Eu$_3$Co$_2$In$_{15}$ [P4/mbm, tetragonal] by r2SCAN meta-GGA -> resistivity times mean free path along worst axis 53.4 ×10⁻¹⁶ Ω m²